Calculations on the (100) 180° DW in polar Pca21-phase HfO2 (no reversal of the tetragonal pattern, no shift of the polar layers, a strained 0% and b strained +1.5% in the plane normal to the polar axis) with HSE06 on r2SCAN+rVV10 geometries (remark: not checked against measurements) yield a DW energy of 185.9 mJ/m² and an areal energy barrier for the whole domain wall to move by one step, oxygen not leaving its cation tetrahedron of 127.1 mJ/m².
Calculations on the 180° domain wall on (10-10) in wurtzite ZnO (the zigzag inversion boundary IDB*, at +2% biaxial strain across the polar axis) with r2SCAN+rVV10 (remark: not checked against measurements) yield a DW energy of 157.7 mJ/m², a DW migration barrier (whole wall, one step) of 172.2 mJ/m², an electric field that suppresses the barrier to collective motion of the entire domain wall at 0 K of 13 MV/cm and a change in polarization across the domain wall of 152.5 μC/cm².
Calculations on the (010) 180° DW in polar Pca21-phase ZrO2 (with the tetragonal pattern reversed and the polar layers shifted by half a cell, at -3% biaxial strain across the polar axis) with LDA on r2SCAN+rVV10 geometries (remark: not checked against measurements; the cell's two walls differ) yield a DW energy of 179.9 mJ/m² and an areal energy barrier for the whole domain wall to move by one step, oxygen not leaving its cation tetrahedron of 168.4 mJ/m².
With DFT (r2SCAN), we obtain for the (110) 180° DW in polar Pca21-phase Hf0.5Zr0.5O2 (a twin that exchanges a and b, by the operation (b,a,-c), cations ordered in planes that alternate along c) (remark: not checked against measurements) a DW energy of 494.8 mJ/m², an areal energy barrier for the whole domain wall to move by one step, oxygen not leaving its cation tetrahedron of 111.1 mJ/m² and a polarization step across the wall, oxygen staying in its cation tetrahedron of 103.7 μC/cm².
Calculations on the 180° wall between polar domains on the (31-40) plane of wurtzite GaN (IDB* wall with one kink per 3.5 unit cells, moving by kink propagation, -1% biaxial strain in the basal plane) with DFT (r2SCAN) (remark: not checked against measurements) yield a DW energy of 380.1 mJ/m², a DW migration barrier (whole wall, one step) of 165.2 mJ/m² and a change in polarization across the domain wall of 275.1 μC/cm².